Simulation summary

SCAN+rVV10 run on CdMgZnO₃ (Cmc2₁) (remark: doubtful: it includes the strain energy of another functional's geometry) finished: energy of formation = -1.94 eV/atom
MS1 run on SnPt₂STe₃Se₂ (Cm) (remark: doubtful: it includes the strain energy of another functional's geometry) finished: energy of formation = -0.29 eV/atom
GGA-PBEsol run on SrAuIn (Pnma) finished: energy of formation = -0.67 eV/atom
GGA-PBEsol run on BaSiTe₃ (P1̄) finished: energy of formation = -0.70 eV/atom
r²SCAN run on CaYO₂Cl (C2/m) finished: energy of formation = -3.39 eV/atom
r²SCAN+rVV10 run on shcherbinaite (V₂O₅) (remark: doubtful: it relaxed to a cell whose proportions differ from the given one's by over 8%) finished: energy of formation = -2.50 eV/atom; vs experimental value: formation enthalpy -373 kcal/mol (298 K)
LDA run on YIrSi (Pnma) (remark: doubtful: it includes the strain energy of another functional's geometry) finished: energy of formation = -1.14 eV/atom
HSE06 run on Cu₂Al₂S₂TeSe (Pm) finished: energy of formation = -0.73 eV/atom